At the r²SCAN level, the (110) surface of Bi2O2(SeO4) in Ccce (ending in O over Bi) shows a surface energy of 0.26 J/m2.

At the r²SCAN+U level, the (100) surface of LuVO3 in Pnma (ending in 2 O over Lu) shows a surface energy of 1.60 J/m2.

At the r²SCAN level, the (10-10) surface of CaGaGe in P63/mmc (ending in 0.5 Ca (out of 2 Ca) over Ga (out of GaGe), Ge (out of GaGe), 1.5 Ca (out of 2 Ca) and GaGe) shows a surface energy of 1.02 J/m2.

At the r²SCAN level, Dy2Cu(SO4)2(TeO3)2(001) surface in P-1, no. 2 (outermost layer Dy, subsurface O) shows a surface energy of 0.72 J/m2.

At the r²SCAN level, La5Sn3(211) surface in I4/mcm, no. 140 (outermost layer La, subsurface La) shows a surface energy of 0.83 J/m2.

According to r²SCAN, Ti6N(2-1-11) surface in P-31m, no. 162 (outermost layer 3 Ti, subsurface N) has a surface energy of 2.12 J/m2.

According to r²SCAN, Sc4BiS2(001) surface in Cmcm, no. 63 (outermost layer half a plane of ScBi, subsurface Sc) has a surface energy of 1.14 J/m2.

At the r²SCAN level, NiPtSb4(110) surface in P2/m, no. 10 (outermost layer 2 Sb, subsurface NiPt) shows a surface energy of 0.66 J/m2.

At the r²SCAN level, the (101) surface of Ba3IrO7 in P4/mbm (ending in BaO over O) shows a surface energy of 0.64 J/m2.

According to r²SCAN, the (11-20) surface of La3NiAlS7 in P63 (ending in half a plane of S over half a plane of Ni2Al2S2, half a plane of S and La) has a surface energy of 0.88 J/m2.

According to r²SCAN, Ti3SiC(130) surface in Cmcm, no. 63 (outermost layer Si, subsurface Ti) has a surface energy of 2.04 J/m2.

At the r²SCAN level, Al2Si2O7(001) surface in C2/c, no. 15 (outermost layer Al, subsurface 2 O) shows a surface energy of 1.61 J/m2.

According to r²SCAN, β-molybdenum trioxide(010) surface (outermost layer O, subsurface half a plane of O and Mo) has a surface energy of 0.39 J/m2.

According to r²SCAN+rVV10, C20H32CdN4O6S2(110) surface in P-1, no. 2 (outermost layer OH2, subsurface OH2 and CH) has a surface energy of 0.18 J/m2.

At the r²SCAN level, Sr3BiO6(11-3) surface in P2_1/c, no. 14 (outermost layer O, subsurface 2 O) shows a surface energy of 0.43 J/m2.

At the r²SCAN level, Ti5Sn3(0001) surface in P6_3/mcm, no. 193 (outermost layer half a plane of Ti, subsurface Ti3Sn3) shows a surface energy of 1.51 J/m2.